compound, symmetry, system, method, remark, result
NbSe₂, -, 2D form, PBE, -, "near-Fermi-level density of states (DOS, window half-width ≈ 0.2 eV) 0.705 states/eV per atom"
Nb₃Mo₃PtAl, R3, uniaxially strained by -2% along [0001], RPBE+SOC, -, "near-Fermi-level density of states (DOS, window half-width ≈ 0.2 eV) 1.133 states/eV per atom"
murashkoite (FeP), -, shear strain of +3.38% between the [010] and [001] directions, r²SCAN, doubtful, "near-Fermi-level density of states (DOS, window half-width ≈ 0.2 eV) 0.102 states/eV per atom"
PdO₂, P4₂/mnm, under 2 GPa, r²SCAN, -, "near-Fermi-level density of states (DOS, window half-width ≈ 0.2 eV) 0.693 states/eV per atom"
TbNi₄Si, Cmmm, (001) plane strained biaxially by -1%, PBE, -, "near-Fermi-level density of states (DOS, window half-width ≈ 0.2 eV) 1.395 states/eV per atom; spin polarization P close to the Fermi level -56.63 %; largest single-site spin moment (m_max) 5.805 Bohr magnetons; strain energy per atom 2.152 meV/atom; mean in-plane stress σ_∥ (positive = tensile) -2.606 GPa"
InBNAs, P3m1, at 0.5 GPa, LDA, -, "near-Fermi-level density of states (DOS, window half-width ≈ 0.2 eV) 0.389 states/eV per atom"
InBSb₂, P4̄m2, uniaxially strained by -1.5% along [001], PBE, doubtful, "near-Fermi-level density of states (DOS, window half-width ≈ 0.2 eV) 0.086 states/eV per atom"
CoAgSi₂, Pmc2₁, -, PBEsol, -, "near-Fermi-level density of states (DOS, window half-width ≈ 0.2 eV) 0.368 states/eV per atom"